{"formula": "O vacancy near the Al2O3/In-terminated InP(001) interface", "case": "0.7 Å into the amorphous Al2O3 from interface 2, the lower cation-terminated (001) face of InP against Al2O3, at a site bonded to 2 Al + 1 In", "xc": "TASK", "remark": "one site in one model; one charge is only metastable; a lower structure may be missing; the same calculation in HSE06 missed its lab check", "transition level above valence band of InP (+2/+1) [eV]": -0.36, "transition level above valence band of InP (+2/0) [eV]": -0.28}